Task: estimate the r2SCAN result for Al on Zr's site next to N on O's site in HfZrO4 [Pc] (polar orthorhombic phase, Hf and Zr in alternate (001) planes, charge +3, at a 3-fold site of O, C1 symmetry).
Answer: average distance between the defect N atom and 2 neighboring O atoms 1.350 Å, average distance between the defect Al atom and 3 neighboring O atoms 1.825 Å and net spin magnetic moment 1 μB